Computed values

[harmonic transition-state theory on rev-vdW-DF2] elementary step Mo((CH3)3CN)2(N(CH3)2)2(ads) → Mo(CH3C(CH2)(CH3)N)((CH3)3CN)(N(CH3)2)2(ads) + H(ads) on CH3-precovered Mo(321) (5.4 CH3 nm⁻²), in-plane cell area 1.67 nm² (remark: this method missed its lab check on clean surfaces' barriers; the layer rearranges into a higher form than its reference, and a lower one may exist; the search may have missed a lower arrangement of the layer; may be too fast, as any rise to the separated fragments isn't counted): base-10 logarithm of the reaction probability per incident gas molecule at 300 °C, if not blocked by the layer = -1.1
[harmonic transition-state theory on r2SCAN+rVV10//rev-vdW-DF2] reaction Ir(C2H4)2(acac)* → Ir(C2H4)(acac)* + C2H4* on Ir(211) precovered with 4.4 Al per nm², 1.82 nm² cell, acac: acetylacetonate (remark: the same calculation in rev-vdW-DF2 missed its lab check on clean surfaces' barriers; DFT didn't follow the whole path; may be too fast, as any rise to the separated fragments isn't counted): log10 of the reaction probability per gas-surface collision at 300 °C = 0.0